* amorphous InGaZnO4, O atom (neighbours Ga at 1.76 Å (which has 4 O), In at 1.99 Å (4 O); 3.55 Å from the defect) at an O vacancy holding one H (charge -1; as H on metal; the missing O was bonded to 2 In and 1 Zn; nearest metals In at 1.9 Å, Zn at 2.2 Å, In at 2.2 Å, Ga at 3.3 Å and Ga at 3.6 Å): r2SCAN (remark: such values missed their lab check; a learned potential made the glass; it may ionize in a larger cell; metals trap two of the electrons, and in HSE06 such forms are almost never as stable as charge +1; includes a lasting rearrangement of the glass) NQCC C_Q for ¹⁷O 5.48 MHz, EFG asymmetry parameter η 0.69